HSE06 gives trigonal SnSiC (P-3m1, No. 164) a minimum optical phonon frequency ω_min at the Γ point (imaginary modes negative) of 82.10 1/cm.
PBEsol gives MgZn4Te5 (I-4) a Debye characteristic temperature from elastic data of 213.1 K.
SevenNet-l3i5 (machine-learned potential) predicts that trigonal Lu2ZrN3 (P-3m1, No. 164) has a mean atomic volume of 12.9 Å^3/atom.
r2SCAN gives monoclinic Ba3Sr2CaSi2Cl4 (C2, No. 5) a highest Γ-point phonon frequency of the simulation cell of 253.2 1/cm and a formation energy referenced to the Immm phases of Ba2SrSiCl2 and SrCa2SiCl2 of 4.890 meV/atom.